With r2SCAN, we obtain for Ti(i)^× in C2Mo3P4Ti3 (No. 164) (vs. pure elements, 48 atoms/cell) a defect formation energy of 3.32 eV.
Calculations on Vac(Sn)^× (site 1 of 3) in Sn5Ge11 (tin germanide) (No. 25) (32-atom supercell, Sn-rich conditions) with PBE (remark: doubtful: it includes the strain energy of another functional's geometry) yield a defect formation energy of 1.63 eV.
With r2SCAN, we obtain for a neutral H interstitial in Ge4SnSiN8 (R3m) (28-atom cell, from the pure elements) (remark: doubtful: it includes the strain energy of another functional's geometry) a defect formation energy of 1.59 eV.
With PBE, we obtain for Vac(Si)^× (site 10 of 11) in GeSi11 (No. 156) (36-atom supercell, Si-rich conditions) a defect formation energy of 3.47 eV.
Calculations on N(Ga)^× in ScGaN2 (scandium gallium nitride) (No. 59) (vs. pure elements, 32 atoms/cell) with PBEsol (remark: doubtful: it includes the strain energy of another functional's geometry) yield a defect formation energy of 4.89 eV.
Calculations on Vac(O)^× (site 2 of 2) in SrTiO3 (strontium titanium oxide) (No. 38) (vs. pure elements, 30 atoms/cell) with PBEsol yield a defect formation energy of 5.39 eV.
Calculations on Li(i)^× in CuPt-ordered GaInP2 (No. 160) (vs. pure elements, 28 atoms/cell) with WC (remark: doubtful: it includes the strain energy of another functional's geometry) yield a defect formation energy of 0.08 eV.
Calculations on Vac(K)^× in K2PtF6 (potassium platinum fluoride) (No. 147) (vs. pure elements, 27 atoms/cell) with SevenNet-l3i5 (machine-learned potential) yield a defect formation energy of 4.94 eV.
Calculations on Vac(W)^× in 2H-Se2W (24-atom supercell, W-rich conditions) with optB88-vdW (remark: doubtful: it includes the strain energy of another functional's geometry) yield a defect formation energy of 4.38 eV.
With PBE, we obtain for a neutral Ga vacancy (next to 4 Sb) in Ga3AsSb2 (I-4m2) (30-atom cell, from the pure elements) (remark: doubtful: it includes the strain energy of another functional's geometry) a defect formation energy of 1.35 eV.
Calculations on Cu(i)^× in HgSeTe2Zn2 (No. 156) (vs. pure elements, 24 atoms/cell) with PET-MAD-S 1.6 (machine-learned potential) yield a defect formation energy of 1.61 eV.
With LDA, we obtain for Hf(Nb)^× (site 1 of 2) in Hf2ZrNb2S10 (hafnium zirconium niobium sulfide) (No. 1) (vs. pure elements, 30 atoms/cell) (remark: doubtful: it includes the strain energy of another functional's geometry) a defect formation energy of -1.70 eV.
Calculations on Vac(Cd)^× (11-fold site) in γ-brass Au5Cd8 (26-atom supercell, Cd-rich conditions) with PET-OMat-S (machine-learned potential) yield a defect formation energy of 0.07 eV.
With LDA, we obtain for C(N)^× in CHf2N (No. 164) (vs. pure elements, 36 atoms/cell) a defect formation energy of 2.73 eV.
Calculations on Vac(Ti)^× in ZrTiN2 (zirconium titanium nitride) (No. 187) (vs. pure elements, 36 atoms/cell) with PET-OMat-S (machine-learned potential) yield a defect formation energy of 4.25 eV.
With PET-OMat-S (machine-learned potential), we obtain for B(i)^× in 6R-S2Ta (24-atom supercell, S-rich conditions) (remark: doubtful: it includes the strain energy of another functional's geometry) a defect formation energy of 1.02 eV.
With optB86b-vdW, we obtain for Vac(Al)^× in AlAsInP (No. 156) (vs. pure elements, 36 atoms/cell) (remark: doubtful: it includes the strain energy of another functional's geometry) a defect formation energy of 3.67 eV.
Calculations on Vac(Te)^× (site 1 of 3) in Mo4S4SeTe3 (No. 156) (vs. pure elements, 36 atoms/cell) with SevenNet-l3i5 (machine-learned potential) (remark: doubtful: it includes the strain energy of another functional's geometry) yield a defect formation energy of 0.65 eV.
With r2SCAN, we obtain for a neutral W interstitial in Hf3WAl2C2 (P3m1) (32-atom cell, from the pure elements) a defect formation energy of 2.00 eV.
With PET-MAD-S 1.6 (machine-learned potential), we obtain for H(i)^× in W (vs. pure elements, 32 atoms/cell) a defect formation energy of 1.11 eV.
With SevenNet-l3i5 (machine-learned potential), we obtain for Vac(Pb)^× in galena (PbS) (No. 225) (32-atom supercell, Pb-rich conditions) a defect formation energy of 1.70 eV.
With PET-OMat-S (machine-learned potential), we obtain for Vac(Pd)^× in Mn-Pd compound MnPd (No. 221) (32-atom supercell, Mn-rich conditions) a defect formation energy of 1.32 eV.
Calculations on Vac(Ni)^× in CoNiSi4 (cobalt nickel silicide) (No. 2) (vs. pure elements, 36 atoms/cell) with r2SCAN (remark: doubtful: it includes the strain energy of another functional's geometry) yield a defect formation energy of 2.70 eV.
With optB88-vdW, we obtain for Vac(Te)^× (next to 2 Mo and 1 W) in WMoTe4 (tungsten molybdenum telluride) (No. 51) (vs. pure elements, 24 atoms/cell) a defect formation energy of 3.01 eV.